Computed values

According to PBEsol, Ca2VIr3 in P63/mmc has a bulk modulus of 163 GPa.
At the HSE06 level, a neutral missing Ga atom (3-fold site) in Sr5Ga9 in No. 12 (42-atom cell) shows a density of states within about 0.4 eV of the Fermi level of 0.354 states/eV per atom.
According to r2SCAN, CsLiCdO2(010) in No. 2 (5.6 Å film) has an ionization potential of 3.75 eV.
At the PBEsol level, ZrMo2O8 (zirconium molybdate) in No. 15 shows an onset of strong absorption (10 per μm) of 3.339 eV, a reflectance at 589 nm of 19.84 %, a refractive index at 589 nm of 2.607, an extinction coefficient at 589 nm of 0.000 and a refractive index at 193 nm of 2.076.
At the TM level, B at the Si position (site 10 of 10) in Sn2Si5 in No. 1 (1 in 20) shows a density of states within about 0.4 eV of the Fermi level of 0.108 states/eV per atom.
At the LDA level, Sc4HfN4 in No. 87 shows a density of states within about 0.4 eV of the Fermi level of 0.327 states/eV per atom.
According to HSE06, Si2N2O (disilicon dinitride oxide) in No. 36 has a theoretical band gap of 6.62 eV.
At the r2SCAN+D3(BJ)-ATM level, Nb at the Ti position in TiRhZn in No. 164 (1 in 12) shows a density of states within about 0.4 eV of the Fermi level of 0.541 states/eV per atom.
At the r2SCAN level, a neutral missing Se atom (next to 2 Pd and 1 Sn) in Pd2SnTe3Se3 in No. 8 (27-atom cell) shows a density of states within about 0.4 eV of the Fermi level of 0.437 states/eV per atom.
At the rVV10 level, Ge at the Pt position in PtTe in No. 166 (1 in 14) shows a substitution energy of 0.97 eV.
According to r2SCAN, the (10-10) surface of LiYCu2P2 in P-3m1 (10.2 Å film) has a density of states within about 0.2 eV of the Fermi level of 0.100 states/eV per atom.
At the HSE06 level, BaSr2Fe2SnO9 in No. 164 (remark: doubtful: the cell and its end members may not have kept one structure) shows an energy of mixing from Sr3Fe2SnO9 and Ba3Fe2SnO9 in the P-3m1 structure of 6.439 meV/atom.
At the HISS level, Cd2ZnSe3(11-20) in No. 156 (6.3 Å film) shows an ionization potential of 6.51 eV.
At the vdW-DF-C09 level, MnFe2Co(11-20) in No. 187 (7.3 Å film) (remark: doubtful) shows a work function of 3.95 eV.
At the LDA level, Si at the Mg position in MgGeP2 (magnesium germanium phosphide) in No. 122 (1 in 8) (remark: doubtful: it includes the strain energy of another functional's geometry) shows a substitution energy of 2.02 eV.
According to MACE-MPA-0 (machine-learned potential), ZrTi2V6Mn3 in No. 71 has a bulk modulus of 168 GPa.
According to PBEsol, Na substituting for In in chalcopyrite AgInSe2 in I-42d (1 in 8) has a substitution energy of 0.93 eV.
According to rVV10, CrGaSe3 in No. 36 (remark: without LO-TO splitting) has a highest zone-center phonon of 268 cm-1.
According to r2SCAN+D3(BJ)+SOC, V5Sb4(110) in No. 87 (6.9 Å film) has a work function of 4.45 eV.
According to PET-OMat-S (machine-learned potential), CsO2Cl(100) in No. 63 (6.5 Å film) has a surface energy of 0.16 J/m2.
According to rVV10, Sc3CF3 in No. 148 has a density of states within about 0.4 eV of the Fermi level of 0.406 states/eV per atom, a shear modulus (Hill average) of 43.28 GPa, a Young's modulus (Hill average) of 108.1 GPa, an elastic constant C11 of 190.3 GPa, an elastic constant C12 of 65.54 GPa and an elastic constant C13 of 56.73 GPa.
According to r2SCAN+D3(BJ)-ATM, V5S4 in No. 87 has a density of states within about 0.2 eV of the Fermi level of 0.593 states/eV per atom.
At the PBEsol+SOC level, Ga at the W position in a sheet of WSeTe (25% Ga) shows a density of states within about 0.4 eV of the Fermi level of 0.427 states/eV per atom.
At the PBEsol level, ScCrO4(110) in No. 141 (4.8 Å film) shows a magnetic moment of 0.17 μB/atom.